Compound  Theory  Electron-phonon coupling constant λ  Electrons' mean free path at 300 K [nm]  measured
body-centered cubic potassium  DFT (PBEsol)  0.124  37.96  electron–phonon coupling constant 0.13 (recommended thermodynamic lambda)